Computed values

Calculations on the reaction Ru(tmm)(CO)3 → Ru(tmm)(CO)2* + CO (Ru(tmm)(CO)3 = tricarbonyl(trimethylenemethane)ruthenium) at a full inhibitor layer of aniline (bound by aniline + OH* → C6H6N* + H2O; 3.6 per nm²), less one molecule per cell, on wurtzite CoO(0001) with 5.7 bridging OH per nm² (a model of cobalt's native oxide) (1.40 nm² cell) with rev-vdW-DF2//r2SCAN+rVV10 (remark: not checked against measurements; other bonds change too; this method nearly closes the oxide's gap) yield a reaction energy with the products still adsorbed, referenced to the separated reactants of 0.43 eV and a reaction energy from the separated reactants to the separated products of 0.87 eV.
With transition-state theory on HSE06-D3(BJ)//r2SCAN+rVV10, we obtain for the reaction O-H* + Ir(MeCp)(chd) → O-Ir(chd)* + MeCpH (Ir(MeCp)(chd) = (1,3-cyclohexadiene)(methylcyclopentadienyl)iridium) at a full inhibitor layer of (dimethylamino)trimethylsilane (bound by SiMe3(NMe2) + H* → SiC3H9* + C2H7N; 2.8 per nm²), less one molecule per cell, on amorphous SiO2 with 4.1 OH per nm² (1.45 nm² cell, gas at 10 Pa) (remark: not checked against measurements; one patch of a glass that a learned potential made; the slab has a lower form; with estimated vibrations) an Arrhenius parameter E_a for the rate constant from the adsorbed state at 250 °C of 2.10 eV, a log10 of the rate constant from the adsorbed state in s⁻¹ at 250 °C of -6.7, a log10 of the back-reaction rate constant in s⁻¹ at 250 °C of 8.3 and a log10 of the reactive uptake coefficient at 250 °C of -18.4.
With r2SCAN+rVV10, we obtain for the reaction Ge-H* + MoO2Cl2 → Ge-(MoO2Cl2·H)* on Ge(100)-(2×1), with one H on each dimer atom (1.28 nm² cell) (remark: this method missed its lab check on barriers) an E_a from the adsorbed state of 0.80 eV and a transition-state energy relative to the separated reactants of 0.33 eV.
Calculations on the reaction MoO2Cl2 → MoO2Cl* + Cl* at a full inhibitor layer of (dimethylamino)trimethylsilane (bound by SiMe3(NMe2) → SiC5H14N* + ½ H2; 1.9 per nm²) on bare c-TaN(100) (distorted) (1.54 nm² surface unit cell) with r2SCAN+rVV10 (remark: not checked against measurements; an unconfirmed saddle; its electronic state is in doubt; the ideal slab's distortion is peculiar to this cell) yield a transition-state energy relative to the separated reactants of -5.96 eV and a transition-state destabilization by the inhibitor (positive if raised), inhibited minus uninhibited surface at their respective best sites of -0.04 eV.
With transition-state theory on HSE06-D3(BJ)//r2SCAN+rVV10, we obtain for the reaction Ru(tmm)(CO)3 → Ru(tmm)(CO)2* + CO (Ru(tmm)(CO)3 = tricarbonyl(trimethylenemethane)ruthenium) on β-phase Si3N4 (0001) facet with areal densities [Si-H] = 6.0 nm⁻² and [NH] = 6.0 nm⁻² (surface cell area 1.50 nm², p = 10 Pa) (remark: r2SCAN+rVV10 missed its lab check on sticking probabilities; from a constrained structure, not a true saddle; with estimated vibrations) a log10 of the net rate per site in s⁻¹ at 150 °C, ignoring competing reactions of -12.9, a log10 of the net rate per site in s⁻¹ at 250 °C, ignoring competing reactions of -10.8, a log10 of the net rate per site in s⁻¹ at 350 °C, ignoring competing reactions of -9.3 and a log10 of the net rate per site in s⁻¹ at 450 °C, ignoring competing reactions of -8.2.
With transition-state theory on r2SCAN+rVV10, we obtain for the reaction HfCl4 → HfCl3* + Cl* at a full inhibitor layer of (dimethylamino)trimethylsilane (bound by SiMe3(NMe2) → SiC3H9* + C2H6N*; 1.2 per nm²), less one molecule per cell, on W(110)-(2×1)-O (0.5 ML, threefold hollow sites) (surface cell area 1.70 nm², p = 10 Pa) (remark: not checked against measurements; the product can fall back, so it assumes a further step that takes 1 s; with estimated vibrations) a log10 of the net rate per site in s⁻¹ at 150 °C, ignoring competing reactions of 0.1, a log10 of the net rate per site in s⁻¹ at 250 °C, ignoring competing reactions of 0.1 and a log10 of the net rate per site in s⁻¹ at 350 °C, ignoring competing reactions of 0.1.
Calculations on the reaction [C6H7N]* + HfCl4 → [C6H7N]·HfCl4* at a full inhibitor layer of aniline (bound by aniline → C6H6N* + H*; 1.7 per nm²) on clean amorphous HfO2 (1.19 nm² surface unit cell) with optB88-vdW//r2SCAN+rVV10 (remark: not checked against measurements; one patch of a glass that a learned potential made) yield a reaction energy with the products still adsorbed, referenced to the separated reactants of -1.61 eV and a reaction energy from the separated reactants to the separated products of 1.25 eV.
Calculations on the reaction MoCl5 → MoCl4* + Cl* (opening one of the surface's Si-Ge bonds) on Si0.5Ge0.5(100)-(2×1) slab with one H adsorbed on each atom of the surface dimers (1.22 nm² surface unit cell) with r2SCAN+rVV10 (remark: not checked against measurements; one random arrangement of the alloy; other bonds change too) yield a ΔE_r for forming the adsorbed products from the non-interacting reactants, with the surface annealed of -1.14 eV.
Calculations on the reaction HfCp(OMe)3 → Hf(C5H5)(OMe)2* + OMe* (HfCp(OMe)3 = (cyclopentadienyl)trimethoxohafnium) on amorphous RuO2 film on Ru(0001) bearing 3.8 OH/nm² (model of the native oxide on Ru) (1.57 nm² surface unit cell) with optB88-vdW//r2SCAN+rVV10 (remark: r2SCAN+rVV10 missed its lab check on barriers; its electronic state is in doubt; one patch of a glass that a learned potential made; the saddle may be that of another motion) yield a transition-state energy relative to the separated reactants of -0.77 eV.
With transition-state theory on rev-vdW-DF2//r2SCAN+rVV10, we obtain for the reaction N-H* + Ru(dmbd)(CO)3 → N-Ru(CO)3(dmbd·H)* (Ru(dmbd)(CO)3 = tricarbonyl(2,3-dimethylbutadiene)ruthenium) on TiN(111) with NH adsorbed at full coverage in the would-be N positions of the next layer (surface cell area 0.93 nm², p = 10 Pa) (remark: this method missed its lab check on sticking probabilities; a structure isn't fully relaxed; crowded by its periodic images; the path was followed in a higher electronic state; the product can fall back, so it assumes a further step that takes 1 s; with estimated vibrations) a log10 of the net rate per site in s⁻¹ at 150 °C, ignoring competing reactions of -22.5, a log10 of the net rate per site in s⁻¹ at 250 °C, ignoring competing reactions of -20.7, a log10 of the net rate per site in s⁻¹ at 350 °C, ignoring competing reactions of -19.4 and a log10 of the net rate per site in s⁻¹ at 450 °C, ignoring competing reactions of -18.5.
Calculations on the reaction Al(iBu)3 → Al(iBu)2* + iBu* (Al(iBu)3 = triisobutylaluminium) on clean copper (111) surface (surface cell area 1.48 nm², p = 10 Pa) with transition-state theory on rev-vdW-DF2//r2SCAN+rVV10 (remark: this method missed its lab check on sticking probabilities) yield a log10 of the rate constant from the adsorbed state in s⁻¹ at 250 °C of 10.4.
With r2SCAN+rVV10, we obtain for bis(ethylbenzene)molybdenum adsorbed on amorphous MoO3 with 4.1 OH per nm² (a model of molybdenum's native oxide) (1.46 nm² cell) (remark: one patch of a glass that a learned potential made) a closest Mo···O contact, Mo of the molecule to O of the surface of 2.09 Å, an adsorption-induced elongation of the molecule's longest-stretched Mo-C bond of 5 % and a Q_Bader(adsorbate) of 1.73 e.
Calculations on the reaction Hf(NMe2)4 → C8H23HfN4* + H* (by C-H scission, on the surface's metal atoms; Hf(NMe2)4 = tetrakis(dimethylamido)hafnium) at a full inhibitor layer of (dimethylamino)trimethylsilane (bound by SiMe3(NMe2) → SiC3H9* + C2H6N*; 1.1 per nm²) on Ru(0001) with a (2×2) overlayer of 0.25 ML O in hcp hollow sites (surface cell area 1.76 nm², p = 10 Pa) with transition-state theory on rev-vdW-DF2//r2SCAN+rVV10 (remark: not checked against measurements; the inhibitors move aside, over an unknown barrier; with estimated vibrations) yield a log10 of the rate constant from the adsorbed state in s⁻¹ at 250 °C of 0.8.
With r2SCAN+rVV10, we obtain for the reaction N-H* + Hf(MeCp)2Me(OMe) → N-Hf(MeCp)2Me* + MeOH (Hf(MeCp)2Me(OMe) = methoxo(methyl)bis(methylcyclopentadienyl)hafnium) on (2×1)-reconstructed Si(100) with each dimer capped by one NH2 and one H (NH2 groups all on the same side of the row) (1.18 nm² surface unit cell) a H–O separation at the saddle point for the bond that forms of 1.09 Å, a Hf–N separation at the saddle point for the bond that forms of 2.33 Å, a N–H separation at the saddle point for the bond that breaks of 1.43 Å and a lower bound on ν_imag of the transition state of 332 cm⁻¹.
With HSE06-D3(BJ)//r2SCAN+rVV10, we obtain for the reaction O-[C6H11]* + Ru(EtCp)2 → O-Ru(EtCp)* + [C6H11]EtCp (Ru(EtCp)2 = bis(ethylcyclopentadienyl)ruthenium) at a full inhibitor layer of 3-hexyne (bound by hexyne + H* → C6H11*; 2.8 per nm²), less one molecule per cell, on Cu2O(100) with 5.6 bridging OH per nm² (a model of copper's native oxide) (1.43 nm² cell) (remark: not checked against measurements) a reaction energy with the products still adsorbed, referenced to the separated reactants of 1.78 eV and a reaction energy from the separated reactants to the separated products of 2.01 eV.
Calculations on the reaction Ru(EtCp)* + H2 → RuH* + EtCpH on amorphous Al2O3 with 7.2 OH per nm², carrying the product of O-H* + Ru(EtCp)(dmpd) → O-Ru(EtCp)* + Hdmpd (1.11 nm² cell) with r2SCAN+rVV10 (remark: not checked against measurements; one patch of a glass that a learned potential made; the reference surface relaxed to a lower form; the slab has a lower form) yield a reaction energy from the separated reactants to the separated products of 3.65 eV and a ΔE_r for non-interacting reactants going to non-interacting products, with the surface annealed of 3.34 eV.